DFT results

formula & space group & case & functional & remark & result \\
\hline
tetragonal CdIn$_2$GeAs$_4$ & I$\bar{4}$2m & - & PBEsol & - & C$_{44}$ 36.37 GPa; Poisson's ratio (Hill) 0.298; longitudinal wave speed c$_L$ in a polycrystal 4.107 km/s; v$_t$ (polycrystal) 2.205 km/s; elastic-constant Debye temperature T$_D$ 245.6 K \\
monoclinic ZnGeAsSb & Cc & - & r2SCAN & - & formation energy -0.1 eV per atom \\
GaAl2N3 & Cmc21 & - & r2SCAN & - & V/N 11 Å³/atom \\
hexagonal RbCuSe & P$\bar{6}$m2 & - & vdW-DF & - & formation energy -0.8 eV per atom \\
TiNb2TaC4 & Pmmm & - & HSE06 & - & computed energy gap 0.0 eV \\
Zn3In2O6 & R3m & +3% biaxial strain in the (0001) plane & PBEsol & - & V/N 13 Å³/atom \\
cubic NO$_2$ (nitrogen(IV) oxide) & Im$\bar{3}$ & at 1 GPa & r2SCAN+D3(BJ) & - & wavenumber of the lowest-lying optical phonon at the Brillouin zone centre (negative if imaginary) 72.73 cm⁻¹ \\
monoclinic Cs$_4$H$_4$Se$_3$S & Cm & - & r2SCAN & - & effective mass of electrons 0.39 m_0 \\
La2Co5NiCu4 & Cmmm & - & HSE06 & doubtful: it includes the strain energy of another functional's geometry & ΔH$_{mix}$ relative to LaNi$_3$Cu$_2$ (P6/mmm) and LaCo$_3$Cu$_2$ (P6/mmm) -16.00 meV per atom \\
monoclinic VNi & P2$_1$/m & - & LDA & - & formation energy -0.2 eV per atom \\
Na2YBiTeSe3 & Pm & - & r2SCAN & doubtful & direction-averaged hole mass m$_h$ (harmonic mean) 0.807 m_0 \\
tetragonal Mg$_3$Sc$_2$Au$_2$Zn & P$\bar{4}$m2 & - & SevenNet-l3i5 (machine-learned potential) & - & C$_{44}$ 34.77 GPa; Poisson's ratio (Hill) 0.387; longitudinal wave speed c$_L$ in a polycrystal 3.837 km/s; v$_t$ (polycrystal) 1.649 km/s; elastic-constant Debye temperature T$_D$ 207.9 K \\
monoclinic K$_2$Li$_2$Cd$_2$Se$_3$S & C2 & - & r2SCAN+D3(BJ) & - & effective mass of electrons 0.23 m_0 \\
tetragonal CaLa$_2$Zn$_3$ & P4/mmm & - & SevenNet-0 (machine-learned potential) & - & wavenumber of the lowest-lying optical phonon at the Brillouin zone centre (negative if imaginary) 44.91 cm⁻¹ \\
tetragonal Cs$_2$SeF$_2$Cl$_4$ & I4/mmm & - & r2SCAN & - & effective mass of electrons 0.90 m_0 \\
hexagonal Nb$_3$CoAl$_3$Ga$_2$ & P$\bar{6}$2m & on the lattice of Nb3CoAl3Si2 & r2SCAN & - & average nearest-neighbor distance ⟨d$_{NN}$⟩ 2.476 Å; average distance from the Ga site to its 9 nearest neighbors 2.629 Å \\
hexagonal Mg$_3$Y$_3$IrSi$_2$ & P$\bar{6}$2m & - & PET-OMat-S (machine-learned potential) & - & formation energy -0.7 eV per atom \\
SrSbN & P21/m & - & PET-OMAD-S (machine-learned potential) & - & V/N 23 Å³/atom \\
Co3Si & Fm-3m & - & optB88-vdW & - & N(E) within ~0.2 eV of E$_F$ 1.096 states/eV per atom; Fermi velocity averaged over the Fermi surface 2.180 10⁵ m/s; spin polarization ratio near the Fermi energy -58.67 %; largest local spin magnetic moment μ$_{spin}$ 1.356 μ_B \\
triclinic ZnAlGaSe$_2$STe & P1 & - & TASK & - & effective mass of electrons 0.48 m_0 \\
tetragonal SrAgPdGe$_2$ & I$\bar{4}$m2 & - & r2SCAN & - & V/N 21 Å³/atom \\
KTlBa2Br6 & R3 & on the lattice of KTlPb2Br6 & HSE06 & - & computed energy gap 5.0 eV \\
monoclinic Ag$_2$CuGaF$_6$ & C2/m & - & HSE06 & doubtful: it relaxed to a cell whose proportions differ from the given one's by over 8% & wavenumber of the lowest-lying optical phonon at the Brillouin zone centre (negative if imaginary) 17.38 cm⁻¹ \\
triclinic Na$_2$BeGeSe$_3$S & P1 & +0.75% biaxial strain in the (001) plane & DD-RSH-CAM & - & computed energy gap 3.8 eV \\